{"compound": "the reaction Al(CH3CH(CH2)CH3)3* → Al(CH3CH(CH2)CH3)2* + CH3CH(CH2)CH3* on Al-terminated θ-CuAl2(001) precovered with 1.6 hfac per nm²", "system": "1.83 nm² cell, hfac: hexafluoroacetylacetonate", "method": "r2SCAN+rVV10//rev-vdW-DF2", "remark": "the same calculation in rev-vdW-DF2 missed its lab check on clean surfaces' barriers; the barrier may be far too high, as the top wasn't joined to the reactant; no saddle, as the path falls straight to the products", "highest energy on the proposed pathway, relative to the vapor-phase reactant [eV]": -0.94}
{"compound": "GaN", "system": "nearest-neighbor Mn_Ga–P_N pair, charge +2, spin 1, about C3v symmetry, nucleus: Mn with 3 N at 1.80 Å and 1 P at 2.16 Å, part of the defect and with the most spin", "method": "HSE06", "remark": "transition-metal guests' couplings missed their lab check; the orbital term is left out, and may be large", "A_iso(⁵⁵Mn) [MHz]": -52.3, "⁵⁵Mn anisotropic hyperfine coupling b (A∥ = a + 2b) [MHz]": 41.4}
{"compound": "amorphous In-Ga-Zn oxide (In:Ga:Zn = 1:3:2)", "system": "Ga atom (bonded to 4 O; 3.74 Å from the defect) at an O vacancy (charge +2; the missing O was bonded to 2 Ga and 1 Zn; nearest metals Ga at 1.9 Å, Zn at 2.1 Å, Ga at 2.6 Å, Ga at 3.2 Å and Zn at 3.3 Å)", "method": "LAK on r2SCAN geometries", "remark": "such values missed their lab check; a learned potential made the glass", "⁷¹Ga quadrupolar coupling constant C_Q [MHz]": 17.7}
{"compound": "polar o-phase of Hf0.5Zr0.5O2 (Pca2₁)", "system": "(101) epitaxial film, biaxial strain of +3%, alloy modelled by one Hf16Zr16O64 SQS, spatially uniform switching by oxygen transit through the metal planes, via Pbcm", "method": "r2SCAN", "remark": "not checked against measurements", "ferroelectric switching energy barrier [meV per formula unit]": 208.7, "P_s along c (ΔP/2) [μC/cm2]": 77.9}